Calculated properties

| crystal | space group | case | functional | remark | result |
|---|---|---|---|---|---|
| α-cristobalite SiO2(101) with 4.9 NH2 per nm² | - | etch step (*O)2Si(OH)2 + H2O(g) → (*O)Si(OH)3 + *OH (H2O breaking the Si-O back bond; once the site has reacted with 1 H2O), 1.63 nm² cell | HSE06-D3(BJ)//r2SCAN+rVV10 with a CCSD(T) cluster correction | r2SCAN+rVV10 missed its lab check on barriers; the surface is metastable, as it has a lower form | ΔE‡ relative to the adsorbed reactants 1.67 eV; TS energy relative to isolated reactants 1.20 eV; reverse activation energy 1.04 eV |
| clean Ir(111) | - | surface Ir atom (bonded to 9 Ir, and to 2 C of the adsorbate; 0.1 Å above the adsorbate-free surface's top heavy atom) beside intact adsorbed RuCp2, 0.98 nm⁻² coverage | r2SCAN+rVV10 | partly dissociated, with a bond stretched by over 18%; at best metastable, as a reacted form is lower | d_min(Ir–Ir) 2.70 angstrom; largest bond length d(Ir–Ir) 2.82 angstrom; minimum Ir–C bond distance to the adsorbed species 2.15 angstrom; longest Ir–C(ads) bond length 2.23 angstrom |
| gas-phase abstraction pathway from B(CH3)3 + OH to B(CH2)(CH3)2 + H2O | - | - | transition-state theory with Eckart tunneling on PW6B95-D3(BJ)//ωB97X-D3(BJ) | - | log10(k∞/cm³ molecule⁻¹ s⁻¹) at 100 °C -11.2; log10(k∞/cm³ molecule⁻¹ s⁻¹) at 200 °C -11.4; log10(k∞/cm³ molecule⁻¹ s⁻¹) at 300 °C -11.5; log10(k∞/cm³ molecule⁻¹ s⁻¹) at 400 °C -11.5 |
| near-interface Si-O bond in HfO2/SiO2 on Si(110) | - | 1.0 Å into the amorphous SiO2 from interface 1, the upper (110) face of Si against SiO2, total charge 0, reaction: among the atoms of Si-O + H2, a step that breaks H-H and forms O-H and Si-H | r2SCAN+rVV10 + transition-state theory with a kT/h prefactor | one path at one site in one model; a more direct path may be much lower; may include a change elsewhere in the stack; the reactants have a lower arrangement; not checked against measurements | log10(kf/s⁻¹) with zero-point energy correction at 125 °C -5.0; log10(kf/s⁻¹) with zero-point energy correction at 400 °C 2.6 |
| clean Au(111) | - | band of the rock of CH3 bonded to N (the 2nd highest in wavenumber of 4 such; one mode per cell) at the reacting site after the step SiMe3(NMe2) → SiMe3* + NMe2*, cell area 1.2 nm² | r2SCAN+rVV10 | not checked against measurements; the real surface's full reconstruction is left out; the product may have lower forms | IR band intensity per simulation cell (electric field along the surface normal) 0.0 km/mol |
| a-InGaZnO (In:Ga:Zn = 5:1:6) | - | Zn atom (bonded to 4 O; 2.41 Å from the defect) at interstitial H (charge -1; as a hydroxyl; nearest metals Zn at 2.4 Å, In at 2.4 Å, Zn at 2.4 Å, In at 2.5 Å and Zn at 2.9 Å) | HSE06 on r2SCAN geometries | such values missed their lab check; a learned potential made the glass; the structure isn't a minimum in HSE06; it may ionize in a larger cell; metals trap two of the electrons, and in HSE06 such forms are almost never as stable as charge +1 | ⁶⁷Zn quadrupolar coupling constant C_Q -19.6 MHz |
| Σ3 (111)[1-10] symmetric tilt grain boundary of CsCl-structured RuAl with substitutional Zn on Al sites | - | solute concentration per unit boundary area: 1.62 nm⁻² | RPBE | not checked against measurements | segregation energy at the most favorable site relative to the corresponding bulk RuAl site, negative if segregating -0.64 eV |
| a-InGaZnO (In:Ga:Zn = 2:3:1) | - | 12 O atoms (those within 4 Å of the defect) at interstitial H (charge -1; as H on metal; nearest metals Ga at 1.9 Å, Ga at 2.0 Å, In at 2.0 Å, Zn at 2.6 Å and In at 3.3 Å) | DFT (r2SCAN) | not checked against measurements; a learned potential made the glass; usually not the lowest form at this charge; without the cell's charged background, about 0.2 eV higher per unit of positive charge | site-averaged initial-state O 1s CLBE shift relative to the same sites without the defect -0.13 eV |
| adsorbed Pd monomer on ML 1T-PtS2 | - | - | rev-vdW-DF2 | the same calculation in r2SCAN+rVV10 missed its lab check on metal adatoms | ΔE_ads from the free atom (negative = exothermic) -2.448 eV |
| a-InGaO (In:Ga = 1:5) | - | O atom (neighbours Ga at 1.85 Å (which has 4 O), Ga at 1.90 Å (4 O), Ga at 1.92 Å (5 O); 3.09 Å from the defect) at an O vacancy holding one H (charge -1; as H on metal; the missing O was bonded to 3 Ga; nearest metals Ga at 1.8 Å, Ga at 1.8 Å, Ga at 2.6 Å, Ga at 3.4 Å and Ga at 3.5 Å) | r2SCAN ΔSCF | not checked against measurements; a learned potential made the glass; metals trap two of the electrons, and in HSE06 such forms are almost never as stable as charge +1; includes a lasting rearrangement of the glass; without the cell's charged background, about 0.2 eV higher per unit of positive charge | ΔBE(O 1s) relative to the O mean in the defect-free film -0.14 eV |
| amorphous In-Ga-Zn oxide (In:Ga:Zn = 5:1:3) | - | Ga atom (bonded to 4 O; 3.16 Å from the defect) at an O vacancy (charge 0; the missing O was bonded to 2 In, 1 Ga and 1 Zn; nearest metals In at 1.7 Å, In at 1.9 Å, Zn at 2.6 Å, Ga at 3.2 Å and Ga at 3.3 Å) | DFT (r2SCAN) | not checked against measurements; a learned potential made the glass; with the core hole its sign may differ | Ga 1s XPS binding energy shift (initial-state approximation) referenced to the mean of all Ga sites in the defect-free film 0.11 eV; initial-state Ga 1s core-level shift (CLS) from the same atom's binding energy in the pristine structure -0.04 eV |
| [Pd(CH2N5)(CH3N5)(OH)(H2O)] (solvent: water) | - | square planar, singlet, ligand bound by 2 ring N, protonated at ring N; ligand, in any protonation state: 5-aminotetrazolate | ωB97M-V/SMD//B3LYP-D4 with no outer waters | - | lowest Wiberg bond order from Pd to the ligand's ring N 0.34; highest Wiberg bond order from Pd to the ligand's ring N 0.40; palladium–hydroxo Wiberg bond order (WBO) 0.50; Wiberg index of the palladium–water bond 0.24 |
| additional Ti atom in carbon-doped oxide (SiCOH) with one methyl per Si atom | - | charge state 0, averaged over the lowest-energy site in each cell | DFT (r2SCAN) | not checked against measurements; the glass is a bond-switching model | E_sol vs. bulk Ti 1.79 eV; solution energy relative to an isolated Ti atom -2.86 eV |
| Ge(100)-2×1 with the dangling bond of every dimer atom saturated by one H | - | etch step (*Ge)2(*GeH)Ge(CH3) + HF(g) → (*Ge)2GeF(CH3) + *GeH2 (HF breaking the Ge-Ge dimer bond), 1.28 nm² surface cell | HSE06-D3(BJ)//r2SCAN+rVV10 with a ωB97M-V cluster correction | r2SCAN+rVV10 missed its lab check on barriers | ΔE‡ relative to the adsorbed reactants 1.50 eV; TS energy relative to isolated reactants 1.34 eV; reverse activation energy 1.78 eV |
| P21/c monoclinic phase of Hf0.25Zr0.75O2 with Si dopants occupying 6.25% of cation sites | - | no applied stress, one SQS realization with cell contents Zr23Hf7Si2O64 | DFT-PBEsol | not checked against measurements; a more distorted form of the stress-free polar phase is lower | total energy relative to the ferroelectric orthorhombic phase (Pca21) -43.9 meV per formula unit |
| gas-phase insertion transition state [SiH2I2···SiHCl]‡ leading to SiH2ISiHClI | - | along the singlet reaction coordinate | ωB97X-D3(BJ) | - | modulus of the imaginary frequency ω‡ 136 cm⁻¹; net charge of the first reactant fragment from Hirshfeld population analysis 0.02 e |
| cluster of 4 Pt atoms on the bare RuO2(110) surface | - | most favorable adsorption geometry found, cluster unreacted with the surface | RPBE | the same calculation in r2SCAN+rVV10 missed its lab check; the slab's magnetism may be an artefact | energy per atom to break the cluster up completely into isolated adatoms on the surface 1.01 eV; E_detach (one atom to an isolated adatom) 1.70 eV; energy per atom relative to the bulk metal 1.21 eV; binding energy per atom relative to free atoms (positive = bound) 3.61 eV; dissociation energy into adsorbed 2-atom and 2-atom clusters 1.56 eV |
| gas-phase protolysis Pt(CH3)CpF2 + HF → PtCpF3 + CH4 | - | - | ωB97X-D3(BJ) | - | d(Pt–F) of the new bond in the first product 1.94 angstrom; Pt–F Mayer bond order in the first product (new bond) 0.71; first product's Hirshfeld charge on platinum 0.67 e; H-C distance (new bond, second product) 1.10 angstrom; Mayer's bond order for the new hydrogen-carbon bond in the second-listed product 1.00 |
| Ru(trimethylenemethane)(CO)3* → Ru(CO)3* + trimethylenemethane* on Ru(10-15) precovered with 8.9 O per nm² | - | 1.69 nm² cell, tmm: trimethylenemethane | harmonic transition-state theory on r2SCAN+rVV10//rev-vdW-DF2 | the same calculation in rev-vdW-DF2 missed its lab check on clean surfaces' barriers; the layer rearranges into a higher form than its reference, and a lower one may exist; an adsorbed state may be short-lived; the layer has a lower arrangement that the search missed; the search may have missed a lower arrangement of the layer; may be too fast, as any rise to the separated fragments isn't counted | log10 of the forward rate coefficient in s⁻¹ at 200 °C 1.7; log10 of the forward rate coefficient in s⁻¹ at 300 °C 3.9; log10 of the forward rate coefficient in s⁻¹ at 400 °C 5.4 |
| interstitial O near the interface of amorphous Al2O3 on amorphous InGaZnO4 | - | 0.9 Å into the amorphous Al2O3 from interface 2, bonded to 2 O at charge +2, bonded to 3 Al at charge -2 | TASK | one site in one model; not converged with the cell's size; its depth differs with its charge; the same calculation in HSE06 missed its lab check | effective correlation energy U_eff at charge state +1 1.44 eV; effective correlation energy U_eff at charge state 0 0.69 eV |
| InAlP2 (P-4m2) with 6.25% of the P sites occupied by Se (1.4×10²¹ cm⁻³) | - | ordered alloy, periodically repeated neutral dopants, lattice constants fixed at the undoped r2SCAN values | DFT (r2SCAN) | not checked against measurements; rough, as the carriers share unlike valleys | average relative change in lattice parameter for an unconstrained cell 0.245 %; c-axis lattice strain upon cell relaxation 0.775 %; strain normal to the c axis if the cell were allowed to relax -0.019 %; fractional lattice constant change divided by dopant number density 1.80 Å³; calculated lattice-strain contribution to the doping-induced band gap change -0.014 eV |
| (110)-oriented Si with an otherwise H-saturated surface | - | reaction Si(SiH3)4(g) → Si(SiH3)3* + SiH3* (dissociative adsorption) at two bonded surface atoms (bare Si and bare Si), 1.25 nm² supercell | transition-state theory on rev-vdW-DF2//r2SCAN+rVV10 | r2SCAN+rVV10 missed its lab check on barriers | log10 of the rate constant (s⁻¹) for reaction from the adsorbed state at 400 °C 8.4; log10 of the rate constant (s⁻¹) for reaction from the adsorbed state at 600 °C 9.3; log10 of the rate constant (s⁻¹) for reaction from the adsorbed state at 800 °C 9.9; log10 of the rate constant (s⁻¹) for reaction from the adsorbed state at 1000 °C 10.4 |
| baddeleyite (zirconia) | - | germanium-for-zirconium substitution complexed with the oxygen self-interstitial, charge 0, at a 4-fold site of O, C1 symmetry, local vibrational mode: the only one, mainly a stretch of O-O | PBEsol at r2SCAN's lattice | its lab check passed, but had no case like this; the structure may be metastable in r2SCAN | harmonic vibrational frequency 934 cm⁻¹ |
| beta-silicon nitride | P6_3/m, no. 176 | antisite silicon on the nitrogen sublattice complexed with antisite silicon on the nitrogen sublattice, most stable configuration of each charge state | hybrid DFT (HSE06) | not checked against measurements | shift of the defect formation energy on -1.5% hydrostatic volume change, q = -2, Fermi level pinned at the valence band maximum 511 meV; shift of the defect formation energy on +1.5% hydrostatic volume change, q = -2, Fermi level pinned at the valence band maximum -531 meV; formation energy at -2% (001) biaxial strain relative to the unstrained crystal, charge state -2, Fermi level at the valence band maximum 836 meV; formation energy at +2% (001) biaxial strain relative to the unstrained crystal, charge state -2, Fermi level at the valence band maximum -1018 meV; E_form(ε = -1%) − E_form(ε = 0), uniaxial σ ∥ [100], q = -2, EF = EV, lowest-energy orientation -180 meV; E_form(ε = +1%) − E_form(ε = 0), uniaxial σ ∥ [100], q = -2, EF = EV, lowest-energy orientation -381 meV |